First-principles data

Compound, Space group, Case, Theory, Remark, Result
4H-SiC, -, "pair made of an oxygen dopant on a carbon site and an interstitial oxygen atom, 4H polytype, charge 0, C1 but nearly Cs symmetry, local vibrational mode: the highest of 3, an asymmetric Si-O-Si stretch", r2SCAN meta-GGA, -, Δω_harm (¹⁶O → ¹⁸O at both defect O atoms) -47.9 cm-1
wurtzite GaN, -, "pair made of an aluminum dopant on a gallium site and interstitial nitrogen, charge -1, C1 symmetry, local vibrational mode: the 7th highest of 8, in a phonon gap", r2SCAN meta-GGA, "its lab check passed, but had no case like this", isotopic shift in harmonic frequency on replacing the defect's ¹⁴N with ¹⁵N -0.6 cm-1
β-Si3N4, "P63/m, hexagonal", "pair made of a carbon dopant on a nitrogen site and a carbon dopant on a silicon site, charge +1, C1 symmetry, local vibrational mode: the highest of 4, in a phonon gap", r2SCAN meta-GGA, "its lab check passed, but had no case like this; the structure may be metastable in r2SCAN", harmonic vibrational frequency shift on substituting ¹³C for both ¹²C atoms of the defect -4.9 cm-1; isotopic frequency shift Δν in the harmonic approximation (nitrogen-15 replacing one nearby nitrogen-14) -7.3 cm-1
alpha-Al2O3, R-3c, "C on Al's site next to interstitial O, charge +2, C1 symmetry, local vibrational mode: the 2nd highest of 5", r2SCAN meta-GGA, "its lab check passed, but had no case like this", harmonic isotope shift ν(¹³C) − ν(¹²C) for substitution of the defect C atom -29.7 cm-1; isotopic shift in harmonic frequency when the defect's ¹⁶O is replaced by ¹⁸O -2.0 cm-1; ¹⁶O → ¹⁸O isotope shift of the harmonic frequency for an O atom 1.37 Å from the defect C atom -7.3 cm-1
m-HfO2, -, "pair made of a hafnium vacancy and an interstitial hydrogen atom, charge -3, C1 symmetry, local vibrational mode: the 2nd highest of 2, a bend or wag of H across its bond to O", r2SCAN meta-GGA, -, ¹⁶O → ¹⁸O isotope shift of the harmonic frequency for an O atom 0.99 Å from the defect H atom -3.4 cm-1
diamond cubic Si, Fd-3m, "interstitial H next to interstitial N, charge 0, C1 symmetry, local vibrational mode: the 3rd highest of 4", r2SCAN meta-GGA, the structure may be metastable in r2SCAN, isotopic shift in harmonic frequency on replacing the defect's ¹⁴N with ¹⁵N -25.7 cm-1
α-quartz SiO2, P3221, "C on Si's site, charge +1, C1 symmetry, local vibrational mode: the 2nd highest of 2", r2SCAN meta-GGA, "its lab check passed, but had no case like this", harmonic isotope shift ν(¹³C) − ν(¹²C) for substitution of the defect C atom -38.2 cm-1
m-ZrO2, -, "pair made of a carbon dopant on an oxygen site and a magnesium dopant on a zirconium site, charge +2, at a 3-fold site of O, C1 symmetry, local vibrational mode: the 2nd highest of 3, mainly a stretch of O-C", r2SCAN meta-GGA, "its lab check passed, but had no case like this", harmonic isotope shift ν(¹³C) − ν(¹²C) for substitution of the defect C atom -25.8 cm-1; ¹⁶O → ¹⁸O isotope shift of the harmonic frequency for an O atom 1.34 Å from the defect C atom -20.6 cm-1
c-In2O3, -, "interstitial oxygen, charge +2, C1 symmetry, local vibrational mode: the 2nd highest of 2, an asymmetric O-O-O stretch", r2SCAN meta-GGA, "its lab check passed, but had no case like this", isotopic shift in harmonic frequency when the defect's ¹⁶O is replaced by ¹⁸O -24.3 cm-1
ordered Hf0.5Zr0.5O2, "Pc, monoclinic", "interstitial hydrogen atom, polar orthorhombic phase, Hf and Zr in alternate (001) planes, charge -1, C1 symmetry, local vibrational mode: the highest of 3", r2SCAN meta-GGA, -, deuterium isotopic shift Δν in the harmonic approximation (D substituted for the defect H) -446.7 cm-1; H/D wavenumber ratio in the harmonic approximation on deuteration of the defect 1.400
2H-WSe2, P63/mmc, "vacancy of W next to interstitial H, 2H polytype, at the measured lattice, charge -1, C2v symmetry, local vibrational mode: the 3rd highest of 3, a bend or wag of H across its bonds to W and W", r2SCAN meta-GGA, the ground state's spin is unsure; may depend on the cell's size and k-points, deuterium isotopic shift Δν in the harmonic approximation (D substituted for the defect H) -231.8 cm-1; H/D wavenumber ratio in the harmonic approximation on deuteration of the defect 1.409
B4 ZnO, -, "pair made of a sulfur dopant on an oxygen site and an interstitial hydrogen atom, charge +1, Cs symmetry, local vibrational mode: the 2nd highest of 4 found about its light atoms, a bend or wag of H across its bond to O", r2SCAN meta-GGA, further local modes may be missing, deuterium isotopic shift Δν in the harmonic approximation (D substituted for the defect H) -236.1 cm-1; H/D wavenumber ratio in the harmonic approximation on deuteration of the defect 1.375; ¹⁶O → ¹⁸O isotope shift of the harmonic frequency for an O atom 0.98 Å from the defect H atom -1.3 cm-1